DFT results

- NMe3 adsorbed on bare Co(0001), coverage 1.19 per nm², intact: rev-vdW-DF2 shortest bond from adsorbate N to surface Co 2.21 Å